Computed values

Task: estimate the DFT-PBEsol result for the (11-20) facet of CdPbSeTe (P3m1) (film 9.2 angstroms in thickness).
Answer: mean nearest-neighbor separation 2.703 Å, extent of the slab's atomic coordinates along the surface normal 7.365 Å and minimum interatomic distance 2.579 Å

Task: estimate the DFT-PBE result for the (010) facet of Pb6SeS5 (C2/m) (film 19.2 angstroms in thickness).
Answer: mean nearest-neighbor separation 2.873 Å, extent of the slab's atomic coordinates along the surface normal 17.02 Å and minimum interatomic distance 2.778 Å

Q: What does DFT-PBEsol give for the (10-10) facet of TaW2N3 (P-62m) (film 12.9 angstroms in thickness)?
A: The mean nearest-neighbor separation is 2.138 Å, the extent of the slab's atomic coordinates along the surface normal is 11.30 Å and the minimum interatomic distance is 2.035 Å.

Q: What does DFT-PBEsol give for the (001) facet of face-centered cubic Ir (film 9.6 angstroms in thickness)?
A: The mean nearest-neighbor separation is 2.647 Å, the extent of the slab's atomic coordinates along the surface normal is 7.490 Å and the minimum interatomic distance is 2.632 Å.

Q: What does DFT-PBEsol give for the (100) facet of In4GaPAs4 (I-4m2) (film 4.2 angstroms in thickness)?
A: The mean nearest-neighbor separation is 2.513 Å, the extent of the slab's atomic coordinates along the surface normal is 2.984 Å and the minimum interatomic distance is 2.404 Å.

Q: What does DFT-PBEsol give for the (001) facet of Hf2TiC3 (Immm) (film 14.3 angstroms in thickness)?
A: The mean nearest-neighbor separation is 2.196 Å, the extent of the slab's atomic coordinates along the surface normal is 12.52 Å and the minimum interatomic distance is 2.132 Å.

Q: What does PBE+D3(BJ) give for a two-dimensional structure of VSe2 (P-3m1) (number of layers: 1)?
A: The mean nearest-neighbor separation is 2.480 Å, the vertical height h between the lowest and highest atoms is 3.184 Å and the a is 3.294 Å.

Task: estimate the DFT-PBE result for the (11-20) surface of Al2PAs (P3m1) (7.9 Å film).
Answer: mean nearest-neighbor separation 2.374 Å, extent of the slab's atomic coordinates along the surface normal 6.578 Å and minimum interatomic distance 2.322 Å

Task: estimate the DFT-r2SCAN result for the (0001) facet of SnO2 (P3221) (film 8.4 angstroms in thickness).
Answer: mean nearest-neighbor separation 1.948 Å, extent of the slab's atomic coordinates along the surface normal 6.068 Å and minimum interatomic distance 1.914 Å

Q: What does DFT-PBE give for the (100) facet of ordered In0.8Ga0.2Bi (I-4m2) (film 4.8 angstroms in thickness)?
A: The mean nearest-neighbor separation is 2.884 Å, the extent of the slab's atomic coordinates along the surface normal is 3.235 Å and the minimum interatomic distance is 2.756 Å.

Task: estimate the DFT-PBE result for the (10-10) facet of ordered CsCl0.5Br0.5 (R-3m) (film 4.4 angstroms in thickness).
Answer: mean nearest-neighbor separation 3.289 Å, extent of the slab's atomic coordinates along the surface normal 7.955 Å and minimum interatomic distance 3.139 Å

Task: estimate the DFT-PBEsol result for the (010) facet of ordered CoP0.5As0.5 (Pmn21) (film 15.6 angstroms in thickness).
Answer: mean nearest-neighbor separation 2.235 Å, extent of the slab's atomic coordinates along the surface normal 14.95 Å and minimum interatomic distance 2.172 Å

Q: What does rev-vdW-DF2 give for a sheet of Tl2Ti2AsPSe10 (Cm) (2 layers)?
A: The mean nearest-neighbor separation is 2.444 Å, the vertical height h between the lowest and highest atoms is 9.265 Å and the average interlayer distance d is 5.739 Å.

Q: What does DFT-PBE give for the (010) facet of VW2Ge2Si4 (Fmmm) (film 12.0 angstroms in thickness)?
A: The mean nearest-neighbor separation is 2.574 Å, the extent of the slab's atomic coordinates along the surface normal is 11.08 Å and the minimum interatomic distance is 2.473 Å.

Task: estimate the rev-vdW-DF2 result for a two-dimensional structure of 1T-FeCl2 (layer count 2).
Answer: mean nearest-neighbor separation 2.450 Å, vertical height h between the lowest and highest atoms 8.703 Å and average interlayer distance d 5.879 Å

Task: estimate the DFT-PBEsol result for the (110) facet of L10 NiPt (film 7.6 angstroms in thickness).
Answer: mean nearest-neighbor separation 2.555 Å, extent of the slab's atomic coordinates along the surface normal 5.630 Å and minimum interatomic distance 2.540 Å

Q: What does DFT-PBEsol give for a (100)-oriented slab of Fe2Co4Ni (slab thickness of about 10 Å, indexed in the ordered cell, Co atoms nearest the surface replaced with Pt)?
A: The mean nearest-neighbor separation is 2.438 Å, the vertical height h between the lowest and highest atoms is 9.502 Å and the distance from a substituted site to the nearest host atom in the film is 2.520 Å.

Q: What does DFT-PBEsol give for the (010) facet of Ti2HfCN2 (Imm2) (film 6.5 angstroms in thickness)?
A: The mean nearest-neighbor separation is 2.099 Å, the extent of the slab's atomic coordinates along the surface normal is 4.428 Å and the minimum interatomic distance is 2.032 Å.

Q: What does DFT-PBE give for the (110) facet of CsKSnCl6 (F-43m) (film 7.4 angstroms in thickness)?
A: The mean nearest-neighbor separation is 2.681 Å, the extent of the slab's atomic coordinates along the surface normal is 6.838 Å and the minimum interatomic distance is 2.445 Å.

Q: What does DFT-PBE give for a (110) film of YScInN3 (about 10 Å thick, with Al for the outermost Y)?
A: The mean nearest-neighbor separation is 2.116 Å, the vertical height h between the lowest and highest atoms is 7.101 Å and the distance from a substituted site to the nearest host atom in the film is 1.967 Å.

Task: estimate the DFT-PBEsol result for a (10-10)-oriented slab of SnCu (thickness ~11 Å, Bi replacing the outermost Sn atoms).
Answer: mean nearest-neighbor separation 2.563 Å, vertical height h between the lowest and highest atoms 9.445 Å and distance from a substituted site to the nearest host atom in the film 2.706 Å

Q: What does DFT-PBEsol give for the (010) facet of AlTaO4 (C2/c) (film 15.0 angstroms in thickness)?
A: The mean nearest-neighbor separation is 1.850 Å, the extent of the slab's atomic coordinates along the surface normal is 14.32 Å and the minimum interatomic distance is 1.762 Å.

Task: estimate the DFT-PBE result for the (100) facet of Li2AuNiO4 (I-4m2) (film 6.5 angstroms in thickness).
Answer: mean nearest-neighbor separation 1.986 Å, extent of the slab's atomic coordinates along the surface normal 4.647 Å and minimum interatomic distance 1.853 Å

Task: estimate the DFT-PBEsol result for the (010) facet of ordered Hf0.5Ti1.5N (Amm2) (film 10.4 angstroms in thickness).
Answer: mean nearest-neighbor separation 2.064 Å, extent of the slab's atomic coordinates along the surface normal 9.462 Å and minimum interatomic distance 1.994 Å

Q: What does DFT-r2SCAN give for the (11-20) facet of 2H-InAs (film 4.3 angstroms in thickness)?
A: The mean nearest-neighbor separation is 2.587 Å, the extent of the slab's atomic coordinates along the surface normal is 2.660 Å and the minimum interatomic distance is 2.587 Å.

Q: What does DFT-PBEsol give for the (10-10) surface of MoB2 (P63/mmc) (5.0 Å film)?
A: The mean nearest-neighbor separation is 1.815 Å, the extent of the slab's atomic coordinates along the surface normal is 3.413 Å and the minimum interatomic distance is 1.609 Å.

Q: What does DFT-r2SCAN give for the (100) facet of BiCuSeO (P4/nmm) (film 7.8 angstroms in thickness)?
A: The mean nearest-neighbor separation is 2.266 Å, the extent of the slab's atomic coordinates along the surface normal is 6.014 Å and the minimum interatomic distance is 2.118 Å.

Q: What does DFT-PBEsol give for the (110) facet of AuLiGa (F-43m) (film 6.4 angstroms in thickness)?
A: The mean nearest-neighbor separation is 2.517 Å, the extent of the slab's atomic coordinates along the surface normal is 4.452 Å and the minimum interatomic distance is 2.459 Å.

Q: What does DFT (LDA) give for the (10-10) facet of ScRuGe (P-62m) (film 17.8 angstroms in thickness)?
A: The mean nearest-neighbor separation is 2.545 Å, the extent of the slab's atomic coordinates along the surface normal is 16.41 Å and the minimum interatomic distance is 2.412 Å.

Task: estimate the DFT-PBE result for the (11-20) facet of ordered Sc0.5Al0.5N (P3m1) (film 10.0 angstroms in thickness).
Answer: mean nearest-neighbor separation 1.916 Å, extent of the slab's atomic coordinates along the surface normal 8.619 Å and minimum interatomic distance 1.820 Å

Task: estimate the DFT-PBEsol result for the (110) surface of FeNiB (Fmmm) (3.6 Å film).
Answer: mean nearest-neighbor separation 1.963 Å, extent of the slab's atomic coordinates along the surface normal 2.530 Å and minimum interatomic distance 1.825 Å

Task: estimate the DFT-r2SCAN result for the (110) facet of SnSSe (Imma) (film 10.6 angstroms in thickness).
Answer: mean nearest-neighbor separation 2.571 Å, extent of the slab's atomic coordinates along the surface normal 8.796 Å and minimum interatomic distance 2.479 Å